formula; symmetry; system; functional; remark; result
Hf3Al3C5; P63/mmc; (0001)-plane biaxial strain: +1%; PBEsol; -; "DOS near E_F (about ±0.4 eV) 0.085 states/eV per atom; E(ε) − E(0) 3.720 meV per atom; half-trace of the in-plane stress tensor (compression negative) 4.978 GPa"
Ge4InBi3Te10; Pm; -; r²SCAN; doubtful: the gap is so narrow that the bands may be inverted; directionally averaged hole effective mass (harmonic mean) 0.274 m_0